compound, symmetry, case, method, result
monoclinic sodium hydroxide, -, "neutral hydrogen vacancy defect (VH), 24-atom supercell", vdW-DF-cx, total spin magnetic moment of the cell 1 μ_B; largest on-site spin moment 0.817 μ_B
MgCdZn2O4, P3m1, "(11-20) surface, 8.2 Å film", DFT-LDA, γ_surf 1.14 J/m²
magnesium metagermanate (MgGeO3), C2/m, "(001) slab, 11.8 Å thick film", DFT (PBE), γ_surf 0.85 J/m²
TiS2, I-42d, "(110) surface, 9.5 Å film", DFT (PBEsol), electron affinity (EA) 5.29 eV
Li2NbBiO6, R-3, "(11-20) slab, 10.5 Å thick film", HSE06@PBE, VBM depth below vacuum 8.39 eV
Ag3Ge, P-6m2, "(11-20) slab, 4.3 Å thick film", DFT-LDA, γ_surf 1.09 J/m²
GaSnTe2, P4/mmm, -, DFT (PBEsol), mean atomic volume 27.8 A^3/atom
HfZrGe2O8, I-4, -, hybrid DFT (HSE06), computed largest energy gap near the Fermi level 5.913 eV; computed HOMO-LUMO gap 5.913 eV